First-principles data

a parallel bilayer of MgCl2 on H-MoTe2 midway between AbA BcA and AbA CaB stacking (anion positions in capital letters, lowest plane first, strained to remove the lattice mismatch) was studied in HSE06-D3(BJ) on r²SCAN+rVV10 geometries (remark: not checked against measurements; sensitive to the layer spacing, which this method didn't relax), where its ΔE relative to AbA BcA stacking equals 20.28 meV per unit cell.